Simulation summary

AgYS2 (space group I41md) was studied in r²SCAN, where its magnetic moment equals 0.00 μB/atom.

Within r²SCAN, Tl$_{3}$TaS$_{4}$ (space group I-42d) is found to have a magnetic moment of 0.00 μB/atom.

Within GGA-PBE, LiBePS$_{4}$ (space group I-4) is found to have a magnetic moment of 0.00 μB/atom.

Within r²SCAN, Na3Lu5Au2O10 (space group R-3m) is found to have a magnetic moment of 0.00 μB/atom.

Within r²SCAN, Cu$_{3}$Co$_{4}$MnO$_{12}$ (space group Im-3) is found to have a magnetic moment of 0.20 μB/atom.

SrHfN$_{2}$ (space group P4/nmm) was studied in HSE, where its magnetic moment equals 0.00 μB/atom.

Tl2PdI4Cl2 (space group Pc, no. 7) was studied in r²SCAN+rVV10, where its magnetic moment equals 0.00 μB/atom.

Within r²SCAN+rVV10, hexagonal antiperovskite Ba$_{3}$SbN (space group P6$_{3}$/mmc) is found to have a magnetic moment of 0.00 μB/atom.